At the r²SCAN level, HfTa₃Fe₈ intermetallic (R3m, #160) shows a calculated bandgap of 0.0 eV.